amorphous oxide of In and Ga in the atomic ratio 1:5, Ga atom (bonded to 5 O at 1.84 to 1.92 Å), melt-quench model no. 7, without defects | HSE06 on r2SCAN geometries (remark: such values missed their lab check; a learned potential made the glass) | ⁷¹Ga quadrupolar coupling constant C_Q: 17.3 MHz
amorphous Ga₂O₃, Ga atom (bonded to 5 O at 1.87 to 2.02 Å), melt-quench model no. 5, without defects | HSE06 on r2SCAN geometries (remark: such values missed their lab check; a learned potential made the glass) | ⁷¹Ga quadrupolar coupling constant C_Q: 11.7 MHz